SnS-type Sn2SeTe monolayer, SnSe side up and SnTe side down, initialized with a polar distortion and relaxed
functional: LDA
remark: not checked against measurements
a_armchair: 4.382 Å
lattice period along the zigzag axis: 4.313 Å
vertical distance between the topmost and bottommost atoms: 2.90 Å
off-centre shift of the cations in the armchair direction: 0.171 Å
in-plane electric polarisation (P_2D): 171 pC/m
voltage of the top-side vacuum with respect to the bottom-side vacuum: -0.004 V

the gas-phase ligand exchange HfF4 + BCl3 → HfClF3 + BCl2F
functional: ωB97X-D3(BJ)
entropy change at 298 K and 1 bar from the separated reactants to the singlet activated complex of step 1 of 2: -143.5 J/(mol K)
ZPE contribution to ΔH‡ referenced to infinitely separated reactants (singlet channel, step 1 of 2): 1.2 kJ mol⁻¹

rutile SnO2 [P42/mnm], Ga on Sn's site next to Zn on Sn's site, charge -2, spin 1/2, about Cs symmetry, nucleus: Sn with 6 O at 1.99 to 2.14 Å, 2.14 Å from the atom with the most spin
functional: HSE06
remark: the isotropic part lacks core polarization
a_iso(¹¹⁹Sn): 167 MHz
A_dip(¹¹⁹Sn) (A∥ = A_iso + 2A_dip): 7.94 MHz

baddeleyite-type HfO2, S–vacancy complex (SO–VO), at O sites with 3 Hf neighbors (average 2.08 Å) and 3 Hf neighbors (average 2.08 Å), spin moment 1 μB in the +1 charge state and 0 μB in the 0 charge state, with the 0 charge state in a metastable structure
functional: r2SCAN
remark: the host also self-traps holes; such barriers missed their lab check, and real ones can be far lower
classical h⁺ capture barrier (CCD curve crossing, q_initial = 0): 2.29 eV

diamond cubic Si, Bi–vacancy pair (BiSi–VSi), charge +1, spin 1, about Cs symmetry, nucleus: Si with 4 Si at 2.36 Å, 5.92 Å from the atom with the most spin, mean of 2 alike
functional: r2SCAN on HSE06 geometries
remark: the ground state is unsure; the isotropic part lacks core polarization
²⁹Si isotropic hf coupling (A_xx + A_yy + A_zz)/3: -5.43 MHz
axial component b of the ²⁹Si hyperfine tensor (A∥ = a + 2b): -1.18 MHz

cubic Y2O3 [Ia-3], Al on Y's site, on the Y site with 6 O neighbours at a mean 2.28 Å, net spin 2 μB at charge +2 and 1 μB at charge +1
functional: HISS
remark: such values missed their lab check
E_em for electron capture at q = +2 (vertical, if radiative): 3.84 eV

monoclinic Ga2O3, In–H complex (In_Ga–H_i), charge +1, on the Ga site with 6 O at 1.94 to 2.07 Å, atom: Ga with 4 O at 1.81 to 1.93 Å, 2.3 Å from the defect
functional: HSE06 ΔSCF on r2SCAN geometries
remark: such values missed their lab check, which had only other elements
Ga 2p binding energy shift with respect to the corresponding site in the pristine bulk: 0.81 eV
Ga 2p XPS chemical shift vs. the mean of all gallium sites in the defect-free crystal: 0.86 eV

wurtzite ZnO [P63mc], Ag on Zn's site next to S on O's site, in its lowest form at each charge
functional: DD-r2SCAN
remark: not checked against measurements
V_rel (q = 0): 17.2 Å^3
slope of the defect formation energy versus biaxial strain in the (001) plane (tensile positive) for charge state 0: -256 meV/%
strain derivative of the defect formation energy under uniaxial tension along [100], charge state 0: -70 meV/%

TS(OsO4 + BCl3 → OsO3(BCl2O)Cl, gas-phase addition), S = 0 pathway, step 1 of 2
functional: ωB97X-D3(BJ)
r(B–Cl) of the scissile bond: 1.83 Å
B–Cl Mayer BO (bond cleaved in the reaction): 1.08
Os-Cl internuclear distance for the bond formed in going from reactants to products: 3.09 Å
Mayer bond order (MBO) of the Os–Cl bond created during the reaction: 0.19
B-O internuclear distance for the bond formed in going from reactants to products: 1.71 Å
Mayer bond order (MBO) of the B–O bond created during the reaction: 0.56

amorphous 3:2:1 indium-gallium-zinc oxide, O atom (bonded to 3 In and 1 Zn at 2.02 to 2.38 Å), defect-free quenched configuration #7
functional: r2SCAN
remark: such values missed their lab check; a learned potential made the glass
¹⁷O quadrupolar coupling constant C_Q: 3.76 MHz
EFG asymmetry parameter η: 0.26

single Co adatom on a single pseudomorphic layer of Pd on Cu(111)
functional: transition-state theory on RPBE with r2SCAN+rVV10's prefactor
remark: not checked against measurements; the adatom is metastable, as it's lower once it enters or rearranges the surface; the adatom is partly embedded, or the surface buckles under it; the added element's arrangement is assumed; only a scale, as the barrier is under 3 kT
jump rate per path along the easiest diffusion direction at 250 °C: 1.5e+11 s⁻¹
jump rate per path along the easiest diffusion direction at 400 °C: 2.7e+11 s⁻¹

gaseous Cu(hfac)2, name: bis(hexafluoroacetylacetonato)copper
functional: binary-encounter-Bethe (BEB) theory on Hartree-Fock orbitals with an ωB97M-V threshold
remark: not checked against measurements
electron-impact total ionization cross section (TICS) at 10 eV: 0.000900 Å²
electron-impact total ionization cross section (TICS) at 12 eV: 0.318 Å²
electron-impact total ionization cross section (TICS) at 15 eV: 1.07 Å²
electron-impact total ionization cross section (TICS) at 20 eV: 3.58 Å²
electron-impact total ionization cross section (TICS) at 30 eV: 12.3 Å²
electron-impact total ionization cross section (TICS) at 50 eV: 23.5 Å²

bare (110)-oriented surface of rutile-structured TiO2, N atom (in H3N2; bonded to 2 H and N, and to Ti of the surface) of the adsorbed product of the step N2H4 → NHNH2* + H* (N2H4 dissociates at a bond to H), coverage 0.87 × 10¹⁴ cm⁻²
functional: PBEsol ΔSCF on r2SCAN+rVV10 geometries
remark: not checked against measurements; the product may have lower forms
N 1s core-level shift (CLS) from the line of N with bonds to 2 H and to N in gas-phase N2H4: 0.37 eV

amorphous In-Ga-Zn oxide (In:Ga:Zn = 3:1:1), Zn atom (bonded to 4 O at 1.93 to 2.09 Å), defect-free, quenched sample 8
functional: HSE06 on r2SCAN geometries
remark: such values missed their lab check; a learned potential made the glass
⁶⁷Zn quadrupole coupling C_Q (eQV_zz/h): 30.0 MHz

SiO2 on (1-100)-oriented GaN, Ga atom (bonded to 3 N at 1.85 to 1.89 Å; 4.6 Å from the defect's centre; 1.2 Å into the GaN from the interface) at an N vacancy with added 2 H (charge +3; 0.3 Å into the amorphous SiO2 from the interface) in a stack
functional: HSE06 ΔSCF
remark: atoms' shifts narrowly missed their lab check; one small model of the interface; atoms move off their sites; the passivant doesn't stay bonded at the defect; a lower structure may be missing
Ga 2p CLS vs. the mean BE in the defect-free GaN interior: 2.38 eV

B migration in bulk Rh
functional: rev-vdW-DF2
remark: the same calculation in r2SCAN missed its lab check
hopping barrier of interstitial B: 2.10 eV

reaction chd* → cyclo[CH2CHCHCHCHCH]* + H* on Mo(110) precovered with 1.7 PhEt per nm², 1.75 nm² cell, PhEt: ethylbenzene, chd: 1,3-cyclohexadiene
functional: harmonic transition-state theory on rev-vdW-DF2
remark: this method missed its lab check on clean surfaces' barriers; the layer rearranges into a higher form than its reference, and a lower one may exist; the search may have missed a lower arrangement of the layer; may be too fast, as any rise to the separated fragments isn't counted
log10 of the rate constant of the forward reaction in s⁻¹ at 200 °C: 11.1
log10 of the rate constant of the forward reaction in s⁻¹ at 300 °C: 11.5
log10 of the rate constant of the forward reaction in s⁻¹ at 400 °C: 11.8

amorphous indium zinc oxide with an atomic In:Zn ratio of 1:1, O atom (bonded to 1 In and 2 Zn; 3.15 Å from the defect) at an O vacancy holding one H (charge -1; as H on metal; the missing O was bonded to 1 In and 2 Zn; nearest metals Zn at 1.8 Å, In at 2.4 Å, Zn at 2.4 Å, In at 3.4 Å and Zn at 3.7 Å)
functional: r2SCAN
remark: such values missed their lab check; a learned potential made the glass; it may ionize in a larger cell; metals trap two of the electrons, and in HSE06 such forms are almost never as stable as charge +1
¹⁷O quadrupolar coupling constant C_Q: 4.48 MHz
EFG asymmetry parameter η: 0.47

interstitial H at the Si-terminated NiSi2(111)/N-terminated TiN(111) coincidence interface, area per solute 0.88 nm², supercell with 7:12 surface cells, rotation angle 10.9°, in-plane strains in TiN of -2.8% and -2.8%
functional: r2SCAN
remark: this method missed its lab check; an idealized interface, with no sites tried inside the TiN; the conductor would break within itself first; the fracture surfaces are metastable
Rice-Wang change in work of separation per solute atom, solute on the NiSi2 fracture surface (negative if embrittling): -0.85 eV
change in Griffith work of interfacial separation due to the solute, per unit area, solute on the NiSi2 free surface after cleavage: -0.15 J/m²

Sc,H-codoped polar orthorhombic Hf0.5Zr0.5O2 (Pca2₁) with Sc on 3.12% of cation sites and H on 1.56% of anion sites, zero pressure, single Zr16Hf15ScO63H SQS realization, lowest switching path found with all atoms free to move independently, 32 f.u.
functional: r2SCAN+rVV10
volume per cation at the transition state: 33.19 Å^3
computed band gap (at the transition state): 4.56 eV

Si3H8* → SiH3SiHSiH3* + H* over Si-terminated tetragonal WSi2(112) in the presence of 4.8 CH3 per nm², cell cross-section 1.24 nm^2
functional: RPBE//rev-vdW-DF2
remark: the layer rearranges into a higher form than its reference, and a lower one may exist; the barrier may be too high, as the path starts above the reactants' lowest state; the surface itself rearranges
activation energy of the reverse reaction from the separately adsorbed products: 1.26 eV

F migration along the coincidence-lattice interface of Rh(111) with Si-terminated 3C-SiC(111), coincidence-site match of 4:3 surface cells, θ = 30°, SiC strain 0.7%, 0.7%
functional: r2SCAN
remark: this method missed its lab check; an idealized interface
relative energy of substitutional F, referenced to the most stable F state there: 0.00 eV
relative energy of the substitutional F–vacancy pair on Rh sites, referenced to the most stable F state there: 0.28 eV
energy penalty for interstitial occupancy by F relative to its most stable state there: 1.30 eV

reaction [Pd(C3H2O4)(H2O)2] + C3H2O4²⁻ ⇌ [Pd(C3H2O4)2]²⁻ + 2 H2O in aqueous solution, ligand, in any protonation state: malonate
functional: PBE0-D3(BJ)/SMD//B3LYP-D4 with 12 explicit outer waters
remark: the same calculation in ωB97M-V/SMD missed its lab check; the method's mean absolute error on like measurements is 3.3 log units
log10 of the complex formation constant at 25 °C: 5.8

formation of iPr-amd* and SiH3* from SiH3N(C(CH3)(NCH(CH3)2))(CH(CH3)2)* on the NiSi2(111) surface terminated by Si atoms, iPr-amd: N,N'-diisopropylacetamidinate
functional: r2SCAN+rVV10//rev-vdW-DF2
remark: the same calculation in rev-vdW-DF2 missed its lab check; a lower, chelated state may have been missed
activation energy (E_a) relative to the adsorbed reactant state: 0.26 eV